Calculated properties

[r2SCAN+rVV10] CH₂-bridged OSG (SiCOH) with CH₂ at 25% of the bridging sites (modeled as Si₃₂C₁₆O₄₈H₃₂), one N2 molecule, at one cell's bottleneck, in a ring of 9 Si, 3 C and 6 O atoms, centred 0.67 Å from the nearest atom of the undisturbed glass, closest contact N to H 2.25 Å (remark: not checked against measurements; the glass is a bond-switching model): barrier to permeation (highest point of the easiest path through the glass, relative to the free gas) = 1.06 eV, barrier to diffusion (highest point of the easiest path through the glass, relative to the lowest site) = 1.33 eV, zero-point correction to the barrier to permeation = 0.05 eV
[r2SCAN+rVV10] bond-switch-generated a-SiO₂ of normal density, one He atom, at one cell's bottleneck, in a ring of 7 Si and 7 O atoms, centred 2.42 Å from the nearest atom of the undisturbed glass, closest contact He to O 2.46 Å (remark: this method missed its lab check on average over such films; the glass is a bond-switching model): barrier to permeation (highest point of the easiest path through the glass, relative to the free gas) = 0.09 eV, barrier to diffusion (highest point of the easiest path through the glass, relative to the lowest site) = 0.12 eV, zero-point correction to the barrier to permeation = 0.04 eV
[rev-vdW-DF2 on r2SCAN+rVV10 geometries] glassy Al₂SiO₅, one triplet O2 molecule, at one cell's bottleneck, in a ring of 3 Al, 4 Si and 7 O atoms, centred 1.56 Å from the nearest atom of the undisturbed glass, closest contact O to O 2.28 Å (remark: not checked against measurements; a learned potential made the glass; bonds of the glass change; the search can miss sites where the gas takes an electron or reacts): barrier to permeation (highest point of the easiest path through the glass, relative to the free gas) = 2.72 eV
[r2SCAN+rVV10] FSG (SiOF) with 7 at.% F (modeled as Si₃₆F₈O₆₈), one NO molecule, at one cell's bottleneck, in a ring of 8 Si and 8 O atoms, centred 2.41 Å from the nearest atom of the undisturbed glass, closest contact N to O 2.66 Å (remark: not checked against measurements; the glass is a bond-switching model; the search can miss sites where the gas takes an electron or reacts): barrier to permeation (highest point of the easiest path through the glass, relative to the free gas) = 0.12 eV, barrier to diffusion (highest point of the easiest path through the glass, relative to the lowest site) = 0.43 eV, zero-point correction to the barrier to permeation = 0.04 eV